Computed values

| formula | symmetry | case | functional | remark | result |
|---|---|---|---|---|---|
| Cu$_{5}$NiPt$_{2}$ | #139 | -1% equibiaxial strain in (100) | EAM (force field) | - | ΔE vs. the undeformed cell 2.135 meV/atom; mean in-plane stress σ$_{∥}$ (positive = tensile) -2.966 GPa |
| AsGa$_{4}$PSb$_{2}$ | #25 | - | PET-OMat-S (machine-learned potential) | - | polycrystalline shear modulus in the Voigt-Reuss-Hill approximation 33.01 GPa; E$_{VRH}$ 82.19 GPa; Poisson's ratio (Voigt–Reuss–Hill average) 0.245; H$_{V}$ (empirical estimate) 4.985 GPa; longitudinal acoustic velocity (polycrystalline average) 4.414 km s⁻¹; shear sound speed (polycrystalline) 2.566 km s⁻¹ |
| Ge$_{2}$MgS$_{2}$Se | #139 | - | HSE | - | calculated bandgap 0.9 eV |
| AlCo$_{2}$Pt | #119 | - | GGA-PBEsol | - | cell volume per atom 12 Å3/atom |
| Al$_{2}$BrClSe$_{2}$ | #8 | - | HSE06+D3 | - | calculated smallest direct gap 4.452 eV |
| SiTa | #109 | - | HISS | - | density of states within about 0.2 eV of the Fermi energy 0.608 states/eV per atom; mean magnitude of the group velocity on the Fermi surface 3.021 10⁵ m/s |
| GePtV | #11 | - | HSE | without LO-TO splitting | highest optical phonon frequency at Γ 337 cm-1 |
| Ba2NiAuAs2 | P-6m2 | - | r²SCAN | - | E$_{f}$ -0.9 eV atom⁻¹ |
| CdGa$_{2}$N$_{4}$Si | #121 | under an applied pressure of 10 GPa | r²SCAN | - | lowest q = 0 optical phonon frequency ν$_{opt}$ (minus sign if imaginary) 153.4 cm-1 |
| Br$_{6}$CaLi$_{2}$Pb | #146 | - | TASK | - | electron band mass 2.01 m_e |
| VNb2CN2 | I4/mmm | - | MACE-MPA-0 (machine-learned potential) | - | E$_{f}$ -0.8 eV atom⁻¹ |
| CoIrNb$_{2}$Si$_{4}$Zr$_{2}$ | #21 | - | r²SCAN | - | magnetic moment per atom 0.3 Bohr magnetons per atom |
| CdS$_{3}$TeZn$_{3}$ | #156 | - | r²SCAN | - | calculated smallest direct gap 0.677 eV |
| As$_{4}$Hg$_{2}$SiSn | #82 | - | PET-OMAD-S (machine-learned potential) | - | polycrystalline shear modulus in the Voigt-Reuss-Hill approximation 24.29 GPa; E$_{VRH}$ 64.12 GPa; C11 82.03 GPa; C12 50.12 GPa; C13 48.35 GPa; C33 76.36 GPa |
| Pt$_{2}$SSe$_{5}$Ta | #156 | -1.6% equibiaxial strain in (0001) | rVV10 | - | density of states within about 0.2 eV of the Fermi energy 0.280 states/eV per atom; ΔE vs. the undeformed cell 5.043 meV/atom; mean in-plane stress σ$_{∥}$ (positive = tensile) -2.370 GPa |
| SnSrTe$_{2}$ | #8 | - | r²SCAN | - | E$_{f}$ -1.1 eV atom⁻¹ |
| InS | #194 | - | rVV10 | - | lowest q = 0 optical phonon frequency ν$_{opt}$ (minus sign if imaginary) 23.68 cm-1 |
| Al$_{2}$BiGa$_{2}$P$_{3}$ | #156 | - | HSE | - | C33 155.0 GPa; C44 32.36 GPa; Poisson's ratio (Voigt–Reuss–Hill average) 0.277; longitudinal acoustic velocity (polycrystalline average) 5.257 km s⁻¹; shear sound speed (polycrystalline) 2.918 km s⁻¹; Debye temperature from elastic wave velocities 340.6 K |
| rhombohedral BaBiO$_{3}$ | - | +1.5% equibiaxial strain in (11-20) | GGA-PBEsol | doubtful: the cells may differ in a second way, such as a distortion that only some of them made, so their differences needn't come from the stated change | lowest q = 0 optical phonon frequency ν$_{opt}$ (minus sign if imaginary) 52.29 cm-1 |
| AlCuIrNb | #216 | - | r²SCAN | - | bulk modulus 214 GPa |
| NaCuS | P-6m2 | - | PET-OMat-S (machine-learned potential) | - | polycrystalline shear modulus in the Voigt-Reuss-Hill approximation 26.51 GPa; E$_{VRH}$ 67.93 GPa; C11 139.4 GPa; C12 65.92 GPa; C13 9.41 GPa; C33 69.60 GPa |
| Al$_{3}$TaTi$_{2}$ | #47 | - | MACE-MPA-0 (machine-learned potential) | - | polycrystalline shear modulus in the Voigt-Reuss-Hill approximation 68.90 GPa; E$_{VRH}$ 178.6 GPa; Poisson's ratio (Voigt–Reuss–Hill average) 0.296; longitudinal acoustic velocity (polycrystalline average) 6.256 km s⁻¹; shear sound speed (polycrystalline) 3.366 km s⁻¹; Debye temperature from elastic wave velocities 441.5 K |
| Zr3PtS3Se5 | P3m1 | - | vdW-DF2 | - | cell volume per atom 26 Å3/atom |
| Hf4AsC2S | P-6m2 | - | BEEF-vdW | - | density of states within about 0.2 eV of the Fermi energy 0.335 states/eV per atom |
| As$_{8}$Ge$_{4}$Mg$_{3}$Zn | #1 | - | rev-vdW-DF2 | - | reciprocal of the direction-averaged inverse hole effective mass 0.126 m_e |
| Ga2AsSb | Cm | -1.5% uniaxial strain along [100] | r²SCAN | - | ΔE vs. the undeformed cell 2.129 meV/atom; uniaxial normal stress (compression negative) -1.778 GPa |
| omega-phase Nb | - | - | HSE | - | lowest q = 0 optical phonon frequency ν$_{opt}$ (minus sign if imaginary) -163.9 cm-1 |
| CaAu5 | F-43m | on the lattice of SrAu5 | GGA-PBEsol | doubtful | density of states within about 0.2 eV of the Fermi energy 0.329 states/eV per atom |
| S$_{4}$Sr$_{5}$Te | #87 | - | BEEF-vdW | - | E$_{f}$ -2.2 eV atom⁻¹ |
| AuZn$_{4}$Zr | #191 | -0.8% equibiaxial strain in (11-20) | GGA-PBEsol | - | lowest q = 0 optical phonon frequency ν$_{opt}$ (minus sign if imaginary) 69.16 cm-1 |
| orthorhombic S$_{2}$Si | #72 | -1.5% axial strain in the [010] direction | rev-vdW-DF2 | - | ΔE vs. the undeformed cell 0.121 meV/atom; uniaxial normal stress (compression negative) -0.073 GPa |
| AgSiY$_{2}$ | #38 | - | HSE | - | density of states within about 0.2 eV of the Fermi energy 0.482 states/eV per atom; mean magnitude of the group velocity on the Fermi surface 3.399 10⁵ m/s; polycrystalline shear modulus in the Voigt-Reuss-Hill approximation 46.63 GPa; E$_{VRH}$ 116.0 GPa; Poisson's ratio (Voigt–Reuss–Hill average) 0.244; longitudinal acoustic velocity (polycrystalline average) 5.030 km s⁻¹ |